Within DFT-PBEsol, Co_3 on H-terminated Si(100)-(2×1), one H per dimer atom (lowest-energy configuration found, surface reaction allowed) (remark: the same calculation in r2SCAN+rVV10 missed its lab check; an atom lies within the surface; it reacts with the surface, and a lower structure may well be missing) is found to have an Eb = [n E_adatom/slab − E_cluster/slab − (n − 1) E_slab]/n of 0.08 eV, an E_form per atom (vs. bulk metal) of 0.81 eV and a cluster binding energy per atom with respect to atoms in vacuum (> 0 if bound) of 5.01 eV. a cluster of 3 nickel atoms on an octahedrally coordinated (1T) HfS2 monolayer (most stable configuration found, no reaction with the surface) was studied in r2SCAN+rVV10 (remark: this method missed its lab check), where its Eb = [n E_adatom/slab − E_cluster/slab − (n − 1) E_slab]/n equals -0.33 eV, its E_detach (one atom to an isolated adatom) equals -0.16 eV, its E_form per atom (vs. bulk metal) equals 0.95 eV and its cluster binding energy per atom with respect to atoms in vacuum (> 0 if bound) equals 3.90 eV. a 3-atom Mn cluster on bare TiN(100) (lowest form found, unreacted with the surface) was studied in r2SCAN+rVV10 (remark: this method missed its lab check; its magnetic state differs between methods), where its Eb = [n E_adatom/slab − E_cluster/slab − (n − 1) E_slab]/n equals 0.60 eV, its E_detach (one atom to an isolated adatom) equals 0.93 eV and its cluster binding energy per atom with respect to atoms in vacuum (> 0 if bound) equals 2.21 eV. Within DFT-PBEsol, Sn3 cluster adsorbed on clean GaN(10-10) (most stable configuration found, no reaction with the surface) (remark: the same calculation in r2SCAN+rVV10 missed its lab check) is found to have an Eb = [n E_adatom/slab − E_cluster/slab − (n − 1) E_slab]/n of 0.58 eV and an E_detach (one atom to an isolated adatom) of 0.96 eV. Within DFT-PBEsol, Sb3 cluster on freestanding monolayer MoS2 with one in 16 top S atoms missing (most stable configuration found, no reaction with the surface) (remark: the same calculation in r2SCAN+rVV10 missed its lab check; each separated part has a vacancy of its own; a cluster changed between flat and heaped in this method; the flat form isn't level) is found to have an Eb = [n E_adatom/slab − E_cluster/slab − (n − 1) E_slab]/n of -0.91 eV and an E_detach (one atom to an isolated adatom) of -0.86 eV. a 5-atom Sn cluster on bare α-Al2O3(0001) (lowest form found, unreacted with the surface) was studied in rev-vdW-DF2 (remark: the same calculation in r2SCAN+rVV10 missed its lab check; the flat form isn't level), where its Eb = [n E_adatom/slab − E_cluster/slab − (n − 1) E_slab]/n equals 0.97 eV, its E_detach (one atom to an isolated adatom) equals 1.05 eV and its splitting energy into 3-atom + 2-atom adsorbed clusters equals 1.29 eV. Within DFT-PBEsol, Rh6 cluster adsorbed on clean ZrN(100) (most stable configuration found, no reaction with the surface) (remark: the same calculation in r2SCAN+rVV10 missed its lab check) is found to have an Eb = [n E_adatom/slab − E_cluster/slab − (n − 1) E_slab]/n of 0.59 eV, an E_detach (one atom to an isolated adatom) of 0.43 eV, an E_form per atom (vs. bulk metal) of 0.85 eV, a cluster binding energy per atom with respect to atoms in vacuum (> 0 if bound) of 5.82 eV, a splitting energy into 4-atom + 2-atom adsorbed clusters of 1.09 eV and a splitting energy into 3-atom + 3-atom adsorbed clusters of 1.14 eV. a cluster of 3 Mg atoms on a WSe2 monolayer (most stable configuration found, no reaction with the surface) was studied in DFT-PBEsol (remark: the same calculation in r2SCAN+rVV10 missed its lab check), where its Eb = [n E_adatom/slab − E_cluster/slab − (n − 1) E_slab]/n equals 0.36 eV, its E_detach (one atom to an isolated adatom) equals 0.71 eV, its E_form per atom (vs. bulk metal) equals 1.06 eV and its cluster binding energy per atom with respect to atoms in vacuum (> 0 if bound) equals 0.66 eV. Within RPBE, cluster of 3 Ir atoms on Ta(110) (most stable configuration found, no reaction with the surface) (remark: the same calculation in r2SCAN+rVV10 missed its lab check) is found to have an Eb = [n E_adatom/slab − E_cluster/slab − (n − 1) E_slab]/n of -0.19 eV, an E_form per atom (vs. bulk metal) of -0.89 eV and a cluster binding energy per atom with respect to atoms in vacuum (> 0 if bound) of 7.42 eV. Within r2SCAN+rVV10, a 5-atom Ir cluster on α-cristobalite SiO2(101) with 2.4 OSiMe3 and 2.4 OH per nm² (lowest form found, unreacted with the surface) (remark: this method missed its lab check; may include a change of the surface itself; an atom lies within the surface; rests on an intact structure that is metastable against reacting with the surface) is found to have an Eb = [n E_adatom/slab − E_cluster/slab − (n − 1) E_slab]/n of 2.23 eV, an E_detach (one atom to an isolated adatom) of 2.87 eV, an E_form per atom (vs. bulk metal) of 3.50 eV, a cluster binding energy per atom with respect to atoms in vacuum (> 0 if bound) of 4.08 eV and a splitting energy into 3-atom + 2-atom adsorbed clusters of 3.75 eV. Within RPBE, Ag4/Ag(111) (most stable configuration found, no reaction with the surface) (remark: the same calculation in r2SCAN+rVV10 missed its lab check) is found to have an Eb = [n E_adatom/slab − E_cluster/slab − (n − 1) E_slab]/n of 0.13 eV, an E_detach (one atom to an isolated adatom) of 0.30 eV, an E_form per atom (vs. bulk metal) of 0.35 eV, a cluster binding energy per atom with respect to atoms in vacuum (> 0 if bound) of 1.67 eV and a splitting energy into 2-atom + 2-atom adsorbed clusters of 0.41 eV. Within r2SCAN+rVV10, a 3-atom Mo cluster on Ru(0001), with a quarter layer of O in hcp hollows (2×2) (lowest form found, unreacted with the surface) (remark: this method missed its lab check; rests on an intact structure that is metastable against reacting with the surface; the slab's magnetism may be an artefact) is found to have an Eb = [n E_adatom/slab − E_cluster/slab − (n − 1) E_slab]/n of 0.68 eV, an E_detach (one atom to an isolated adatom) of 1.14 eV, an E_form per atom (vs. bulk metal) of 1.60 eV and a cluster binding energy per atom with respect to atoms in vacuum (> 0 if bound) of 4.38 eV. a 5-atom Ru cluster on bare θ-TaN(0001), ending in Ta (lowest form found, unreacted with the surface) was studied in DFT-PBEsol (remark: the same calculation in r2SCAN+rVV10 missed its lab check; a larger cell may hold a lower, longer shape), where its Eb = [n E_adatom/slab − E_cluster/slab − (n − 1) E_slab]/n equals -0.19 eV, its E_detach (one atom to an isolated adatom) equals -0.09 eV, its E_form per atom (vs. bulk metal) equals 0.05 eV, its cluster binding energy per atom with respect to atoms in vacuum (> 0 if bound) equals 7.72 eV and its splitting energy into 3-atom + 2-atom adsorbed clusters equals -0.14 eV. a 2-atom Cu cluster on Ge(100)-(2×1), with one H on each dimer atom (lowest form found, unreacted with the surface) was studied in r2SCAN+rVV10 (remark: this method missed its lab check; an atom lies within the surface; includes the cost of raising sunken adatoms to the surface; rests on an intact structure that is metastable against reacting with the surface), where its Eb = [n E_adatom/slab − E_cluster/slab − (n − 1) E_slab]/n equals 0.45 eV and its E_detach (one atom to an isolated adatom) equals 0.90 eV. cluster of 6 Rh atoms on Pt(111) (most stable configuration found, no reaction with the surface) was studied in r2SCAN+rVV10 (remark: this method missed its lab check; includes a change of the slab's own moment; the program warned about an electronic state; its magnetic state differs between methods), where its Eb = [n E_adatom/slab − E_cluster/slab − (n − 1) E_slab]/n equals 0.74 eV and its E_detach (one atom to an isolated adatom) equals 0.94 eV. Within RPBE, cluster of 2 Mo atoms on Rh(111) (most stable configuration found, no reaction with the surface) (remark: the same calculation in r2SCAN+rVV10 missed its lab check) is found to have an Eb = [n E_adatom/slab − E_cluster/slab − (n − 1) E_slab]/n of 0.00 eV, an E_detach (one atom to an isolated adatom) of 0.00 eV, an E_form per atom (vs. bulk metal) of 1.32 eV and a cluster binding energy per atom with respect to atoms in vacuum (> 0 if bound) of 4.34 eV. a cluster of 6 W atoms on a MoTe2 monolayer (most stable configuration found, no reaction with the surface) was studied in rev-vdW-DF2 (remark: the same calculation in r2SCAN+rVV10 missed its lab check; an atom lies within the surface; includes the cost of raising sunken adatoms to the surface; rests on an intact structure that is metastable against reacting with the surface), where its Eb = [n E_adatom/slab − E_cluster/slab − (n − 1) E_slab]/n equals 0.23 eV and its E_detach (one atom to an isolated adatom) equals 1.50 eV. a cluster of 5 Ir atoms on a WS2 monolayer (most stable configuration found, no reaction with the surface) was studied in r2SCAN+rVV10 (remark: this method missed its lab check), where its Eb = [n E_adatom/slab − E_cluster/slab − (n − 1) E_slab]/n equals 1.79 eV, its E_detach (one atom to an isolated adatom) equals 3.09 eV, its E_form per atom (vs. bulk metal) equals 2.99 eV and its cluster binding energy per atom with respect to atoms in vacuum (> 0 if bound) equals 4.59 eV. a 5-atom Ag cluster on bare WC(0001), ending in W (lowest form found, unreacted with the surface) was studied in r2SCAN+rVV10 (remark: this method missed its lab check), where its Eb = [n E_adatom/slab − E_cluster/slab − (n − 1) E_slab]/n equals 0.04 eV, its E_form per atom (vs. bulk metal) equals 0.02 eV, its cluster binding energy per atom with respect to atoms in vacuum (> 0 if bound) equals 3.15 eV and its splitting energy into 3-atom + 2-atom adsorbed clusters equals 0.36 eV. Within DFT-PBEsol, the clean m-HfO2(-111) surface with an adsorbed Ni_2 cluster (most stable configuration found, no reaction with the surface) (remark: the same calculation in r2SCAN+rVV10 missed its lab check; rests on an intact structure that is metastable against reacting with the surface) is found to have an Eb = [n E_adatom/slab − E_cluster/slab − (n − 1) E_slab]/n of 0.87 eV and an E_detach (one atom to an isolated adatom) of 1.74 eV. Within r2SCAN+rVV10, Ru2 cluster adsorbed on clean TiC(100) (most stable configuration found, no reaction with the surface) (remark: this method missed its lab check) is found to have an Eb = [n E_adatom/slab − E_cluster/slab − (n − 1) E_slab]/n of 0.39 eV, an E_detach (one atom to an isolated adatom) of 0.78 eV, an E_form per atom (vs. bulk metal) of 1.99 eV and a cluster binding energy per atom with respect to atoms in vacuum (> 0 if bound) of 4.69 eV. Within DFT-PBEsol, a 3-atom Sb cluster on the bare (001) surface of tetragonal, β-Mo2N-type W2N (most stable configuration found, no reaction with the surface) (remark: the same calculation in r2SCAN+rVV10 missed its lab check; the surface is metastable, as it has a lower form) is found to have an Eb = [n E_adatom/slab − E_cluster/slab − (n − 1) E_slab]/n of -0.81 eV, an E_detach (one atom to an isolated adatom) of -0.11 eV and a cluster binding energy per atom with respect to atoms in vacuum (> 0 if bound) of 4.43 eV. cluster of 5 Au atoms on Ir(111) (most stable configuration found, no reaction with the surface) was studied in DFT-PBEsol (remark: the same calculation in r2SCAN+rVV10 missed its lab check), where its Eb = [n E_adatom/slab − E_cluster/slab − (n − 1) E_slab]/n equals 0.24 eV, its E_form per atom (vs. bulk metal) equals 0.13 eV, its cluster binding energy per atom with respect to atoms in vacuum (> 0 if bound) equals 3.60 eV and its splitting energy into 3-atom + 2-atom adsorbed clusters equals 0.58 eV. Within RPBE, cluster of 6 Ti atoms on Cu(111) (most stable configuration found, no reaction with the surface) (remark: the same calculation in r2SCAN+rVV10 missed its lab check; a larger cell may hold a lower, longer shape; the program warned about an electronic state; its magnetic state differs between methods) is found to have an Eb = [n E_adatom/slab − E_cluster/slab − (n − 1) E_slab]/n of 0.86 eV, an E_detach (one atom to an isolated adatom) of 1.15 eV, an E_form per atom (vs. bulk metal) of 1.00 eV, a cluster binding energy per atom with respect to atoms in vacuum (> 0 if bound) of 3.81 eV, a splitting energy into 4-atom + 2-atom adsorbed clusters of 1.44 eV and a splitting energy into 3-atom + 3-atom adsorbed clusters of 0.99 eV. Within RPBE, cluster of 2 Sn atoms on Co(0001) (most stable configuration found, no reaction with the surface) (remark: the same calculation in r2SCAN+rVV10 missed its lab check) is found to have an Eb = [n E_adatom/slab − E_cluster/slab − (n − 1) E_slab]/n of 0.11 eV, an E_detach (one atom to an isolated adatom) of 0.22 eV and a cluster binding energy per atom with respect to atoms in vacuum (> 0 if bound) of 3.49 eV. Within DFT-PBEsol, a cluster of 6 Ti atoms on the clean β-Mo2N(001) surface (most stable configuration found, no reaction with the surface) (remark: the same calculation in r2SCAN+rVV10 missed its lab check; rests on an intact structure that is metastable against reacting with the surface) is found to have an Eb = [n E_adatom/slab − E_cluster/slab − (n − 1) E_slab]/n of 0.59 eV, an E_detach (one atom to an isolated adatom) of 0.86 eV, an E_form per atom (vs. bulk metal) of 0.10 eV, a cluster binding energy per atom with respect to atoms in vacuum (> 0 if bound) of 5.73 eV, a splitting energy into 4-atom + 2-atom adsorbed clusters of 0.85 eV and a splitting energy into 3-atom + 3-atom adsorbed clusters of 1.38 eV. a 6-atom Ni cluster on bare AlN(10-10) (lowest form found, unreacted with the surface) was studied in HSE06+D3(BJ)//r2SCAN+rVV10 (remark: the same calculation in r2SCAN+rVV10 missed its lab check; the program warned about an electronic state), where its Eb = [n E_adatom/slab − E_cluster/slab − (n − 1) E_slab]/n equals 0.67 eV, its cluster binding energy per atom with respect to atoms in vacuum (> 0 if bound) equals 3.15 eV and its splitting energy into 4-atom + 2-atom adsorbed clusters equals 0.79 eV.